Computed values

Task: estimate the DFT (r2SCAN) result for Be$_{2}$AuAlO$_{4}$ (space group P$\bar{3}$m1).
Answer: volume 9.0 Å³/atom

Q: What does DFT (PBEsol) give for Ge$_{4}$S$_{5}$ (space group P$\bar{3}$m1)?
A: The volume is 19.0 Å³/atom.

Task: estimate the r2SCAN+D4 result for Hf$_{2}$TiTe$_{2}$ (space group I4/mmm).
Answer: volume 24.5 Å³/atom

Q: What does r2SCAN+U give for Pb$_{2}$ZnMoO$_{6}$ (space group R3)?
A: The volume is 13.1 Å³/atom.

Task: estimate the DFT (r2SCAN) result for NbP2 (space group Cmc21).
Answer: volume 16.2 Å³/atom

Q: What does DFT (r2SCAN) give for CuBe$_{2}$BS$_{4}$ (space group I$\bar{4}$)?
A: The volume is 14.3 Å³/atom.

Q: What does r2SCAN+rVV10 give for Ca2HBr2F (space group P-4m2)?
A: The volume is 19.6 Å³/atom.

Q: What does DFT (r2SCAN) give for Fe4AsTe3 (space group P-43m)?
A: The volume is 26.1 Å³/atom.